First-principles data

Compound & Space group & Case & Method & Remark & Result \\
\hline
trigonal MgCo2Zn3SnSi & P3m1, #156 & superlattice, 2/2 stacking & DFT-PBEsol & - & density of states within about 0.4 eV of the Fermi energy 0.401 states/eV per atom \\
Pd2AgGa & P4/mmm & - & DFT (r2SCAN) & - & formation energy per atom -0.5 eV per atom \\
orthorhombic BaPt2CuAgAu & Cccm, #66 & superlattice, 1/1 stacking & DFT-PBEsol & - & average volume per atom 19 Å³/atom \\
orthorhombic W4B3C3 & Amm2, #38 & superlattice, 1/1 stacking & BLYP & doubtful: it includes the strain energy of another functional's geometry & formation energy per atom 0.3 eV per atom \\